DFT results

the reaction CH3CHOH* → CH3COH* + H* on Rh(111); optB88-vdW//rev-vdW-DF2 (remark: the same calculation in rev-vdW-DF2 missed its lab check); Ea from the adsorbed reactant: 0.47 eV
the reaction CH3CH2C* → CH3CHC* + H* on Mo(110); rev-vdW-DF2 (remark: this method missed its lab check); Ea from the adsorbed reactant: 0.40 eV
the reaction CH2C(CH)OH* → CHC(CH)OH* + H* on Ni(111); rev-vdW-DF2 (remark: this method missed its lab check); Ea from the adsorbed reactant: 0.48 eV
CH3CHCH3_ads → CH3CCH3_ads + H_ads on silicon-terminated TiSi2(111) with the C54 structure; r2SCAN+rVV10//rev-vdW-DF2 (remark: the same calculation in rev-vdW-DF2 missed its lab check); Ea from the adsorbed reactant: 0.96 eV
elementary step CH2CO* + * → CH2* + CO* on Co(0001); rev-vdW-DF2 (remark: this method missed its lab check); Ea from the adsorbed reactant: 0.06 eV; Ea,app (from the gas-phase reactant): -1.38 eV
dissociation of MoO(HCl)(NH)* into MoO(NH)* and HCl* on Mo/N-terminated β-Mo2N(001); r2SCAN+rVV10//rev-vdW-DF2 (remark: the same calculation in rev-vdW-DF2 missed its lab check; the barrier may be far too high, as the path may not begin at the reactant's lowest pose; only an estimate, as no saddle converged); Ea from the adsorbed reactant: 0.98 eV
the reaction TiCpCl3* → TiCpCl2* + Cl* on Al-terminated γ-TiAl(110); rev-vdW-DF2 (remark: this method missed its lab check; only an estimate, as no saddle converged); Ea from the adsorbed reactant: 0.16 eV; Ea,app (from the gas-phase reactant): -0.76 eV
SiF2(ads) → SiF(ads) + F(ads) on Si-terminated Mo5Si3(110); r2SCAN+rVV10//rev-vdW-DF2 (remark: the same calculation in rev-vdW-DF2 missed its lab check); Ea from the adsorbed reactant: 1.03 eV; Ea,app (from the gas-phase reactant): -1.57 eV
the reaction H2* → 2 H* on Ni/Si-terminated NiSi(111) precovered with 5.2 H per nm², 1.16 nm² cell; RPBE//rev-vdW-DF2 (remark: the layer rearranges into a higher form than its reference, and a lower one may exist; the search may have missed a lower arrangement of the layer; the reactant is unbound in this method, so this means little); Ea from the adsorbed reactant: 0.61 eV
CH3N_ads → CH3_ads + N_ads step on the Ru/Si-terminated surface of CsCl-type RuSi(110); r2SCAN+rVV10//rev-vdW-DF2 (remark: the same calculation in rev-vdW-DF2 missed its lab check); Ea from the adsorbed reactant: 1.97 eV
the reaction CHCHCHCHCH* → CHCHCH* + C2H2* on Si-terminated CoSi2(111); rev-vdW-DF2 (remark: this method missed its lab check); Ea from the adsorbed reactant: 0.93 eV
CH3I* -> CH3* + I* on PtSi(011) with Si termination, in the b < a < c setting; r2SCAN+rVV10//rev-vdW-DF2 (remark: the same calculation in rev-vdW-DF2 missed its lab check); Ea from the adsorbed reactant: 0.45 eV; Ea,app (from the gas-phase reactant): -0.21 eV
Ru(10-11): cyclo[CH2CH2CH2CHCH]* → cyclo[CH2CH2CHCHCH]* + H*; rev-vdW-DF2 (remark: this method missed its lab check); Ea from the adsorbed reactant: 0.14 eV; Ea,app (from the gas-phase reactant): -1.65 eV
conversion of Ta(NH2)F5* to Ta(HF)(NH)F4* on N-terminated ε-TaN(10-11); RPBE//rev-vdW-DF2 (remark: a bond is so stretched that an adsorbate may be little more than its pieces; the barrier may be far too high, as the path may not begin at the reactant's lowest pose; only an estimate, as no saddle converged); Ea from the adsorbed reactant: 0.96 eV
reaction AlH2(dmap)* → AlH(dmap)* + H* on Al-terminated θ-CuAl2(001), dmap: 1-dimethylamino-2-propoxide; optB88-vdW//rev-vdW-DF2 (remark: the same calculation in rev-vdW-DF2 missed its lab check); Ea from the adsorbed reactant: 0.67 eV; Ea,app (from the gas-phase reactant): -1.62 eV
loss of one H atom from adsorbed C2H4 to the Ir(111) surface, leaving CH2CH* and H*; RPBE//rev-vdW-DF2; Ea from the adsorbed reactant: 0.39 eV; Ea,app (from the gas-phase reactant): -0.21 eV